DFT results

a dangling bond of As3≡Ga• type near the In0.5Ga0.5As(110)/Al2O3 interface (0.8 Å into the In0.5Ga0.5As from interface 2, the lower (110) face of In0.5Ga0.5As against Al2O3, total charge 0, reaction: Ga-H → bare Ga + H in a nearby bond) was studied in r2SCAN + harmonic transition-state theory (remark: one path at one site in one model; the bonds that change differ from those named; the products have a lower arrangement; only H's modes are counted; no tunnelling; not checked against measurements), where its reverse H/D kinetic isotope effect at 125 °C equals 2.0 and its reverse H/D kinetic isotope effect at 400 °C equals 1.6.

Within r2SCAN + harmonic transition-state theory, the •Si≡Si3 defect near the HfO2/Si(001) interface (0.7 Å into the Si from interface 2, the lower (001) face of Si against HfO2, total charge 0, reaction: Si• + H2S → Si-SH + H) (remark: one path at one site in one model; a route with other bond changes is lower; the released atom ends up bonded, not free; only H's modes are counted; no tunnelling; not checked against measurements) is found to have a reverse H/D kinetic isotope effect at 125 °C of 2.0 and a reverse H/D kinetic isotope effect at 400 °C of 1.6.

Within r2SCAN + harmonic transition-state theory, a Si dangling bond with mixed back-bonding (two O, one Si) near SiO2-covered Si(110) (1.4 Å into the amorphous SiO2 from interface 1, total charge 0, reaction: Si-H + HCl → Si-Cl + H2) (remark: one path at one site in one model; the products have a lower arrangement; only H's modes are counted; no tunnelling; not checked against measurements) is found to have a reverse H/D kinetic isotope effect at 125 °C of 2.0 and a reverse H/D kinetic isotope effect at 400 °C of 1.9.

the •Si≡Si3 defect near the Al2O3/Si(001) interface (0.5 Å into the Si from interface 2, the lower (001) face of Si against Al2O3, total charge 0, reaction: among the atoms of Si-Cl + H2O, a step that breaks Si-Cl, Al-O and O-H and forms Si-O, Al-Cl and O-H) was studied in r2SCAN + harmonic transition-state theory (remark: one path at one site in one model; a more direct path may be much lower; the products have a lower arrangement; only H's modes are counted, with one too many at the saddle; no tunnelling; not checked against measurements), where its reverse H/D kinetic isotope effect at 125 °C equals 0.9 and its reverse H/D kinetic isotope effect at 400 °C equals 0.9.

Within r2SCAN + harmonic transition-state theory, a N3≡Ga• dangling bond near the SiO2/GaN polar-face interfaces (0.7 Å into the GaN from interface 1, the Ga face, (0001), of GaN against SiO2, total charge 0, reaction: among the atoms of Ga-H + H′2, a step that breaks Ga-O, Ga-H and H-H and forms Ga-H and H-H) (remark: one path at one site in one model; a more direct path may be much lower; the products have a lower arrangement; only H's modes are counted, with one too many at the saddle; no tunnelling; not checked against measurements) is found to have a reverse H/D kinetic isotope effect at 125 °C of 1.8 and a reverse H/D kinetic isotope effect at 400 °C of 1.5.

V_O near the Al2SiO5/GaN(0001) interface (3.0 Å into the amorphous Al2SiO5 from interface 1, the Ga face, (0001), of GaN against Al2SiO5, total charge +1, reaction: H in the O vacancy → the vacancy + H on a nearby anion) was studied in r2SCAN + harmonic transition-state theory (remark: one path at one site in one model; the products have a lower arrangement; only H's modes are counted; no tunnelling; not checked against measurements), where its reverse H/D kinetic isotope effect at 125 °C equals 4.5 and its reverse H/D kinetic isotope effect at 400 °C equals 2.6.

a regular Si-O bond near the Si4O5N2/Si(001) interface (1.4 Å into the amorphous Si4O5N2 from interface 1, total charge 0, reaction: among the atoms of Si-O + H2, a step that breaks H-H and forms Si-H and O-H) was studied in r2SCAN + harmonic transition-state theory (remark: one path at one site in one model; a more direct path may be much lower; the products have a lower arrangement; only H's modes are counted; no tunnelling; not checked against measurements), where its reverse H/D kinetic isotope effect at 125 °C equals 3.5 and its reverse H/D kinetic isotope effect at 400 °C equals 2.3.

an O vacancy in the near-interface region of SiO2 on strained Si0.75Ge0.25(110) (matched to Si) (0.1 Å into the Si0.75Ge0.25 from interface 1, total charge +1, reaction: Si-H-Si → Si-Si + H on a nearby anion) was studied in r2SCAN + harmonic transition-state theory (remark: one path at one site in one model; the products have a lower arrangement; only H's modes are counted; no tunnelling; not checked against measurements), where its reverse H/D kinetic isotope effect at 125 °C equals 4.9 and its reverse H/D kinetic isotope effect at 400 °C equals 2.6.

Within r2SCAN + harmonic transition-state theory, an In dangling bond with two As and two O back-bonds close to the interface between Al2O3 and the In-terminated InAs(001) surface (1.0 Å into the InAs from interface 1, the upper cation-terminated (001) face of InAs against Al2O3, total charge 0, reaction: In• + NH3 → In-NH2 + H) (remark: one path at one site in one model; an end point may not be fully relaxed; may include a change elsewhere in the stack; the released atom ends up bonded, not free; only H's modes are counted; no tunnelling; not checked against measurements) is found to have a reverse H/D kinetic isotope effect at 125 °C of 1.7 and a reverse H/D kinetic isotope effect at 400 °C of 1.5.